{"compound": "the aqueous half-reaction [MnF3(H2O)3] + e⁻ ⇌ [MnF3(H2O)3]⁻", "method": "LC-ωPBE-D3(BJ)/SMD//B3LYP-D4 with no outer waters and a literature proton hydration energy", "remark": "the same calculation in ωB97M-V/SMD missed its lab check; the method's mean absolute error on like measurements is 0.44 V", "standard reduction potential vs SHE [V]": 0.12}
{"compound": "aqueous half-reaction [MoCl4(H2O)2] + e⁻ ⇌ [MoCl4(H2O)2]⁻", "method": "PBE0-D3(BJ)/SMD//B3LYP-D4 with no outer waters and a literature proton hydration energy", "remark": "the same calculation in ωB97M-V/SMD missed its lab check; the method's mean absolute error on like measurements is 0.38 V", "standard reduction potential vs SHE [V]": 0.64}
{"compound": "aqueous half-reaction [Ti(H2O)7]⁴⁺ + e⁻ ⇌ [Ti(H2O)6]³⁺ + H2O", "method": "ωB97M-V/C-PCM//B3LYP-D4 with no outer waters and a literature proton hydration energy", "remark": "the same calculation in ωB97M-V/SMD missed its lab check", "standard reduction potential vs SHE [V]": 3.35}
{"compound": "the aqueous half-reaction [SnF(OH)3(H2O)2] + 2 e⁻ ⇌ [SnF(OH)3]²⁻ + 2 H2O", "method": "LC-ωPBE-D3(BJ)/SMD//B3LYP-D4 with no outer waters and a literature proton hydration energy", "remark": "the same calculation in ωB97M-V/SMD missed its lab check; the method's mean absolute error on like measurements is 0.44 V", "standard reduction potential vs SHE [V]": -0.73}
{"compound": "[RuF(OH)2(H2O)3]⁺/⁰ couple in water", "method": "PBE0-D3(BJ)/SMD//B3LYP-D4 with no outer waters and a literature proton hydration energy", "remark": "the same calculation in ωB97M-V/SMD missed its lab check; the method's mean absolute error on like measurements is 0.38 V", "standard reduction potential vs SHE [V]": 0.52}
{"compound": "aqueous half-reaction [MoO3Cl2(H2O)]²⁻ + H⁺ + e⁻ ⇌ [MoO2Cl2(OH)]²⁻ + H2O", "method": "ωB97M-V/C-PCM//B3LYP-D4 with no outer waters", "remark": "the same calculation in ωB97M-V/SMD missed its lab check", "standard reduction potential vs SHE [V]": 0.18}
{"compound": "[VOF2(H2O)3]⁺ + H⁺ + e⁻ = [VF2(OH)(H2O)3]⁺ (aqueous)", "method": "LC-ωPBE-D3(BJ)/SMD//B3LYP-D4 with no outer waters", "remark": "the same calculation in ωB97M-V/SMD missed its lab check; the method's mean absolute error on like measurements is 0.44 V", "standard reduction potential vs SHE [V]": 1.11}
{"compound": "aqueous half-reaction [Mn(OH)4(H2O)2]⁻ + e⁻ ⇌ [Mn(OH)4]²⁻ + 2 H2O", "method": "LC-ωPBE-D3(BJ)/SMD//B3LYP-D4 with no outer waters and a literature proton hydration energy", "remark": "the same calculation in ωB97M-V/SMD missed its lab check; the method's mean absolute error on like measurements is 0.44 V; a structure keeps a stray imaginary mode", "standard reduction potential vs SHE [V]": -0.53}
{"compound": "aqueous half-reaction [PtCl2(OH)2(H2O)2] + 2 H⁺ + 2 e⁻ ⇌ [PtCl2(H2O)2] + 2 H2O", "method": "PBE0-D3(BJ)/SMD//B3LYP-D4 with no outer waters", "remark": "the same calculation in ωB97M-V/SMD missed its lab check; the method's mean absolute error on like measurements is 0.38 V", "standard reduction potential vs SHE [V]": 1.18}
{"compound": "aqueous half-reaction [RuO(H2O)5]²⁺ + e⁻ ⇌ [Ru(OH)2(H2O)4]⁺", "method": "ωB97M-V/SMD//B3LYP-D4 with no outer waters and a literature proton hydration energy", "remark": "this method missed its lab check; the method's mean absolute error on like measurements is 0.49 V", "standard reduction potential vs SHE [V]": 1.35}
{"compound": "the aqueous half-reaction [VO(OH)2(H2O)2] + H2O + H⁺ + e⁻ ⇌ [V(OH)3(H2O)3]", "method": "ωB97M-V/C-PCM//B3LYP-D4 with no outer waters", "remark": "the same calculation in ωB97M-V/SMD missed its lab check", "standard reduction potential vs SHE [V]": 0.21}
{"compound": "aqueous half-reaction [Ru(NO3)(H2O)5]²⁺ + e⁻ ⇌ [Ru(NO3)(H2O)5]⁺", "system": "ligand, in any protonation state: nitrate", "method": "PBE0-D3(BJ)/SMD//B3LYP-D4 with 12 explicit outer waters", "remark": "the method's mean absolute error on like measurements is 0.19 V", "standard reduction potential vs SHE [V]": 0.27}
{"compound": "aqueous half-reaction [SnCl(OH)3(H2O)2] + 2 H⁺ + 2 e⁻ ⇌ [SnCl(OH)(H2O)2] + 2 H2O", "method": "ωB97M-V/C-PCM//B3LYP-D4 with no outer waters", "remark": "the same calculation in ωB97M-V/SMD missed its lab check", "standard reduction potential vs SHE [V]": 0.33}
{"compound": "aqueous half-reaction [RuF(OH)4(H2O)]⁻ + e⁻ ⇌ [RuF(OH)4(H2O)]²⁻", "method": "LC-ωPBE-D3(BJ)/SMD//B3LYP-D4 with no outer waters and a literature proton hydration energy", "remark": "the same calculation in ωB97M-V/SMD missed its lab check; the method's mean absolute error on like measurements is 0.44 V", "standard reduction potential vs SHE [V]": -0.50}
{"compound": "aqueous half-reaction [Cu(C3H2O4)2(H2O)]²⁻ + e⁻ ⇌ [Cu(C3H2O4)2(H2O)]³⁻", "system": "ligand, in any protonation state: malonate", "method": "r2SCAN-D4/SMD//B3LYP-D4 with 12 explicit outer waters", "remark": "the method's mean absolute error on like measurements is 0.30 V", "standard reduction potential vs SHE [V]": -0.56}
{"compound": "the aqueous half-reaction [CuO(H2O)4]⁺ + e⁻ ⇌ [Cu(OH)2(H2O)3]", "method": "PBE0-D3(BJ)/SMD//B3LYP-D4 with no outer waters and a literature proton hydration energy", "remark": "the same calculation in ωB97M-V/SMD missed its lab check; the method's mean absolute error on like measurements is 0.38 V", "standard reduction potential vs SHE [V]": 1.76}
{"compound": "[CoCl2(H2O)4]⁺/⁰ couple in water", "method": "r2SCAN-D4/SMD//B3LYP-D4 with no outer waters and a literature proton hydration energy", "remark": "the same calculation in ωB97M-V/SMD missed its lab check; the method's mean absolute error on like measurements is 0.26 V; a closed shell was kept, though an open one is lower", "standard reduction potential vs SHE [V]": 1.38}
{"compound": "the aqueous half-reaction [WO3(OH)]⁻ + 2 H2O + e⁻ ⇌ [WO(OH)5]²⁻", "method": "ωB97M-V/SMD//B3LYP-D4 with no outer waters and a literature proton hydration energy", "remark": "this method missed its lab check; the method's mean absolute error on like measurements is 0.49 V", "standard reduction potential vs SHE [V]": -1.57}
{"compound": "aqueous half-reaction [V(OH)(H2O)5]²⁺ + H⁺ + e⁻ ⇌ [V(H2O)6]²⁺", "method": "ωB97M-V/C-PCM//B3LYP-D4 with no outer waters", "remark": "the same calculation in ωB97M-V/SMD missed its lab check", "standard reduction potential vs SHE [V]": 0.49}
{"compound": "aqueous half-reaction [RuF3(OH)(H2O)2] + e⁻ ⇌ [RuF3(OH)(H2O)2]⁻", "method": "r2SCAN-D4/SMD//B3LYP-D4 with no outer waters and a literature proton hydration energy", "remark": "the same calculation in ωB97M-V/SMD missed its lab check; the method's mean absolute error on like measurements is 0.26 V", "standard reduction potential vs SHE [V]": -0.23}
{"compound": "aqueous half-reaction [Cu(CH4N2O)(H2O)5]²⁺ + e⁻ ⇌ [Cu(CH4N2O)(H2O)2]⁺ + 3 H2O", "system": "ligand, in any protonation state: urea", "method": "ωB97M-V/SMD//B3LYP-D4 with 12 explicit outer waters", "remark": "the method's mean absolute error on like measurements is 0.19 V", "standard reduction potential vs SHE [V]": 0.21}
{"compound": "the aqueous half-reaction [RuO(H2O)5]²⁺ + H⁺ + e⁻ ⇌ [Ru(OH)(H2O)5]²⁺", "method": "r2SCAN-D4/SMD//B3LYP-D4 with no outer waters", "remark": "the same calculation in ωB97M-V/SMD missed its lab check; the method's mean absolute error on like measurements is 0.26 V", "standard reduction potential vs SHE [V]": 0.68}
{"compound": "the aqueous half-reaction [CrO3(OH)]⁻ + 2 H2O + 3 H⁺ + 3 e⁻ ⇌ [Cr(OH)4(H2O)2]⁻", "method": "ωB97M-V/C-PCM//B3LYP-D4 with no outer waters", "remark": "the same calculation in ωB97M-V/SMD missed its lab check", "standard reduction potential vs SHE [V]": 0.93}
{"compound": "the aqueous half-reaction [Cu(C3H4N2)2(H2O)4]²⁺ + e⁻ ⇌ [Cu(C3H4N2)2]⁺ + 4 H2O", "system": "ligand, in any protonation state: pyrazole", "method": "r2SCAN-D4/SMD//B3LYP-D4 with 12 explicit outer waters", "remark": "the method's mean absolute error on like measurements is 0.30 V", "standard reduction potential vs SHE [V]": 0.18}
{"compound": "aqueous half-reaction [MoO3F2(H2O)]²⁻ + e⁻ ⇌ [MoO2F2(OH)2]³⁻", "method": "r2SCAN-D4/SMD//B3LYP-D4 with 12 explicit outer waters", "remark": "the method's mean absolute error on like measurements is 0.30 V", "standard reduction potential vs SHE [V]": -1.27}
{"compound": "[NiF2(H2O)4]⁺/⁰ couple in water", "method": "ωB97M-V/SMD//B3LYP-D4 with 12 explicit outer waters", "remark": "the method's mean absolute error on like measurements is 0.19 V", "standard reduction potential vs SHE [V]": 2.64}
{"compound": "aqueous half-reaction [Ir(NH3)6]⁴⁺ + e⁻ ⇌ [Ir(NH3)6]³⁺", "method": "ωB97M-V/C-PCM//B3LYP-D4 with no outer waters and a literature proton hydration energy", "remark": "the same calculation in ωB97M-V/SMD missed its lab check", "standard reduction potential vs SHE [V]": 3.41}
{"compound": "aqueous half-reaction [Cu(C6H4O2)(H2O)2] + e⁻ ⇌ [Cu(C6H5O2)(OH)]⁻ + H2O", "system": "ligand, in any protonation state: catecholate", "method": "PBE0-D3(BJ)/SMD//B3LYP-D4 with no outer waters and a literature proton hydration energy", "remark": "the same calculation in ωB97M-V/SMD missed its lab check; the method's mean absolute error on like measurements is 0.38 V; a ligand is largely a radical, so the oxidation state is only formal", "standard reduction potential vs SHE [V]": 0.19}
{"compound": "[Ru(C6H4O2)(H2O)4]⁺/⁰ couple in water", "system": "ligand, in any protonation state: catecholate", "method": "r2SCAN-D4/SMD//B3LYP-D4 with 12 explicit outer waters", "remark": "the method's mean absolute error on like measurements is 0.30 V", "standard reduction potential vs SHE [V]": -0.65}
{"compound": "aqueous half-reaction [MoO2(H2O)4]²⁺ + H⁺ + e⁻ ⇌ [MoO(OH)(H2O)4]²⁺", "method": "PBE0-D3(BJ)/SMD//B3LYP-D4 with no outer waters", "remark": "the same calculation in ωB97M-V/SMD missed its lab check; the method's mean absolute error on like measurements is 0.38 V", "standard reduction potential vs SHE [V]": 0.60}
{"compound": "aqueous half-reaction [RuF2(H2O)4]²⁺ + e⁻ ⇌ [RuF2(H2O)4]⁺", "method": "r2SCAN-D4/SMD//B3LYP-D4 with no outer waters and a literature proton hydration energy", "remark": "the same calculation in ωB97M-V/SMD missed its lab check; the method's mean absolute error on like measurements is 0.26 V", "standard reduction potential vs SHE [V]": 1.12}
{"compound": "the aqueous half-reaction [Fe(CN)(H2O)5]²⁺ + e⁻ ⇌ [Fe(CN)(H2O)5]⁺", "system": "ligand, in any protonation state: cyanide", "method": "PBE0-D3(BJ)/SMD//B3LYP-D4 with no outer waters and a literature proton hydration energy", "remark": "the same calculation in ωB97M-V/SMD missed its lab check; the method's mean absolute error on like measurements is 0.38 V", "standard reduction potential vs SHE [V]": 1.47}